Computed values

According to HSE06+D3(BJ), a 2D sheet of Po₃Bi₂ in R3̄m (3-layer stack) has a valence band maximum below the vacuum level of 4.92 eV.
At the HSE06 hybrid DFT level, the (001) facet of BiSO₃F in P2₁/m (12.9 Å thick layer) shows a valence band maximum below the vacuum level of 7.19 eV.
At the MS-B86bl level, the (11-20) surface of CdGaAsS in R3m (8.1 Å film) shows a valence band maximum below the vacuum level of 5.46 eV.
According to r2SCAN meta-GGA, the (010) facet of Ba₂CN₂Br₂ in C2/m (4.6 Å thick layer) has a valence band maximum below the vacuum level of 5.12 eV.
According to HSE06 hybrid DFT, the (110) facet of WSb₂S in C2/m (12.5 Å thick layer) has a valence band maximum below the vacuum level of 4.62 eV.
At the rVV10 level, a 2D sheet of FeC₆Sn₂N₆ in P3̄ (2-layer stack) shows a valence band maximum below the vacuum level of 5.13 eV.
At the HSE06 hybrid DFT level, the (112̄0) facet of ordered Ga₀.₈Al₀.₂As₀.₈Sb₀.₂ in R3m (4.1 Å thick layer) shows a valence band maximum below the vacuum level of 5.64 eV.
According to DFT (PBEsol), the (001) facet of YBiO₄ in P2/c (5.4 Å thick layer) has a valence band maximum below the vacuum level of 7.25 eV.